First-principles data

intermetallic MgHfPt₄Zn₂ (#123) | DFT-r2SCAN | hyperbolic bandwidth: 0.00 eV | mean interband ε″ (800–2500 nm): 28
potassium manganese fluoride (K₃MnF₆) (#14) | r²SCAN+U | me*: 15.00 m0